Calculated properties

* CoGa2O4 (space group Imma): PBE+U volume 11 Å³ per atom